Mn2 Nb2 Sc1 Ta1 [No. 44] (-2% biaxial strain in the (001) plane) was studied in PBEsol, where its density of states within about 0.2 eV of the Fermi level equals 0.695 states/eV per atom, its energy relative to the unstrained cell equals 8.300 meV/atom and its mean in-plane stress, positive in tension equals -4.130 GPa.

Within PET-OMat-S (machine-learned potential), Al2 Cu1 Ti1 [No. 160] is found to have an elastic constant C44 of 43.47 GPa, a Poisson's ratio (Hill average) of 0.334, a longitudinal speed of sound in a polycrystal of 5.815 km/s, a transverse speed of sound in a polycrystal of 2.905 km/s and an elastic Debye temperature of 390.7 K.